{"compound": "CsScTe2", "space_group": "R-3m", "system": "element: Sc", "method": "r2SCAN", "mean screening shift of Sc 2p3/2 [eV]": 0.78}